Computed values

MnN3Zn2 (Cmc21) was studied in DFT-PBEsol (remark: not the ground state), where its V/N equals 11 Å³/atom.
Within DFT-PBEsol, the (100) surface of Ag2BeSe4Sn (I-4) (t_film = 5.9 Å) is found to have an ionisation energy of 5.3 eV.
Within DFT (r2SCAN), manganese substituting for nickel (10-fold site) in InNi5V (P4/mmm) (site fraction 1/20) is found to have a near-Fermi-level density of states (DOS, window half-width ≈ 0.4 eV) of 0.685 states/eV per atom, a spin polarization near the Fermi level of -23.67 %, a total spin magnetic moment of the cell of 2.425 Bohr magnetons and a highest spin moment of any atom of 3.592 Bohr magnetons.
Within DFT-PBEsol, KNbO3 (P4mm) is found to have a unit-cell edge length a of 3.970 Å, a c-axis lattice parameter of 4.067 Å, a density of 4.665 g/cc, an average distance from each atom to its closest neighbor of 2.095 Å and an avg. distance from Nb to its 6 NNs of 2.005 Å. When it is measured, a = 3.997, c = 4.064 Å (tetragonal, phase above 224 C). When KNbO3 (Amm2) is measured, the density is 4630 kg/m³ (single crystal).
A sheet of Hf2TiS4Se2 (C2/m) (2 layers) was studied in HSE06+D3, where its theoretical bandgap equals 1.1 eV.
Within DFT-PBEsol, the (100) surface of Cr3Mo4 (I4/mmm) (t_film = 4.5 Å) is found to have a work function Φ of 4.1 eV.
Within DFT-PBEsol, AuCl6CuRb2 (I4/mmm) is found to have a V/N of 26 Å³/atom.
The (100) surface of AlAs2In2N (I-4m2) (t_film = 4.0 Å) was studied in DFT (r2SCAN), where its average distance from each atom to its closest neighbor equals 2.247 Å, its geometric slab thickness excluding atomic radii equals 4.463 Å and its separation of the closest pair of atoms equals 2.060 Å.
Within hybrid DFT (HSE06), titanium at a substitutional site in Ge (P-3m1) (site fraction 1/36) is found to have a theoretical max. energy gap near EF of 0.734 eV and a theoretical highest occupied to lowest unoccupied eigenvalue gap of 0.734 eV.
Within HISS, the (001) surface of NiScTi (Pnma) (t_film = 3.7 Å) (remark: doubtful: it includes the strain energy of another functional's geometry) is found to have a surface energy per unit area of 1.8 J/m².
The (001) surface of Al2O7V2 (C2/c) (t_film = 9.7 Å) was studied in DFT-PBEsol, where its highest spin moment of any atom equals 0.984 Bohr magnetons.
Within r2SCAN-L, rubidium substituting for cesium in Cs2ErF6Na (I4/mmm) (site fraction 1/6) (remark: not the ground state; doubtful: a reported test of magnetic order or of stability may not show what is said of it) is found to have a total spin magnetic moment of the cell of 9 Bohr magnetons.
Within r2SCAN+SOC, the (11-20) surface of In5S2SeTe2 (R-3m) (t_film = 6.2 Å) is found to have a near-Fermi-level density of states (DOS, window half-width ≈ 0.2 eV) of 0.175 states/eV per atom.
Within DFT-PBEsol, zinc substituting for magnesium in Au2MgMn (P4/mmm) (site fraction 1/8) is found to have a near-Fermi-level density of states (DOS, window half-width ≈ 0.4 eV) of 0.425 states/eV per atom, a spin polarization near the Fermi level of -30.75 %, a total spin magnetic moment of the cell of 32.64 Bohr magnetons and a highest spin moment of any atom of 3.932 Bohr magnetons.
Potassium substituting for strontium (site 3 of 3) in CaFe4O12Sr3 (Amm2) (site fraction 1/6) was studied in DFT (r2SCAN) (remark: doubtful: it includes the strain energy of another functional's geometry), where its substitution energy E_sub equals 4.4 eV.
S3SeW2 (Pc) was studied in PET-OMat-S+D3(BJ) (machine-learned potential), where its V/N equals 18 Å³/atom.